Calculated properties

beta-NaO7P2Ti / HSE06 / maximum absolute site-projected moment within Ti spheres 0.72 Bohr magnetons
O3SnSr (space group C2221, #20) / r²SCAN / ΔE_hull 117 meV atom⁻¹ / crystal binding energy relative to isolated atoms 5.08 eV atom⁻¹ / mass per unit volume 5.97 g/cc / heat of formation with spin-orbit effects included -2.361 eV atom⁻¹; vs experiment: O3SnSr (perovskite, Pnma): density = 6.434 g/cm³ (from unit-cell volume)